Computed values

Compound & Case & Functional & Remark & C_Q(⁶⁷Zn) [MHz] & Electric field gradient asymmetry parameter \\
\hline
reduced-density amorphous InGaZnO$_4$ (ρ = 4.75 g cm⁻³) & Zn atom (bonded to 4 O at 1.88 to 2.34 Å), defect-free, quenched sample 8 & r2SCAN & such values missed their lab check; a learned potential made the glass; the sign means little, as η is near 1 & -36.1 & 0.98 \\